Simulation summary

[DFT (r2SCAN)] wurtzite AlN, vacancy on the N sublattice, q = +3 (remark: a lower structure may have been missed; this charge state may not be the stable one): vacancy–Al distance (3 nearest Al atoms) = 2.31 Å, d(vac–Al) for the 4th nearest Al atom = 2.63 Å
[DFT (PBEsol)] zinc-blende AlP (F-43m), vacancy on P's site, charge +3 (remark: a lower structure may have been missed; this charge state may not be the stable one): vacancy–Al distance (4 nearest Al atoms) = 2.94 Å